Calculated properties

Crystal, System, Functional, Remark, Result
"NH2/H-terminated Si(100)-(2×1) (one of each per dimer, all NH2 on the same side of the dimer row)", "band of the Mo-N stretch of NH bonded to Mo and Si (mixed with the Si-N stretch of NH bonded to Mo and Si; one mode per cell) at the reacting site after the step N-H* + MoO2Cl2 → N-MoO2Cl* + HCl, 1.2 nm² surface cell", rev-vdW-DF2, the product may have lower forms, harmonic wavenumber 821 cm^-1
"surface reaction CH3C(O)CHC(CH2)O_ads → CH3CCHC(CH2)O_ads + O_ads on NiSi(111), Ni/Si termination", -, RPBE//rev-vdW-DF2, "the barrier may be far too high, as the path may not begin at the reactant's lowest pose", "intrinsic activation energy of the surface step, from the adsorbed reactant 0.93 eV"